{"formula": "gas-phase dissociative electron attachment e⁻ + MoO2EtCl → MoO2Cl⁻ + C2H5", "xc": "ωB97M-V//ωB97X-D3(BJ)", "remark": "not checked against measurements; a ground state's spin is unsure", "minimum energy thermochemically required for the reaction at 0 K [eV]": 0.22}
{"formula": "monoclinic HfO2", "sg": "P21/c", "case": "Ru on Hf's site, net spin 1 μB at charge -1 and 0 μB at charge -2", "xc": "hybrid DFT (HSE06)", "remark": "such values missed their lab check", "reorganization energy in charge state -1, from the optimized geometry of charge state -2 [eV]": 0.96, "HR factor, q = -1, starting at the q = -2 geometry": 21, "effective phonon energy ħΩ in charge state -1, along the -1/-2 configuration coordinate [meV]": 37, "reorganization energy in charge state -2, from the optimized geometry of charge state -1 [eV]": 0.91, "HR factor, q = -2, starting at the q = -1 geometry": 21, "effective phonon energy ħΩ in charge state -2, along the -1/-2 configuration coordinate [meV]": 35}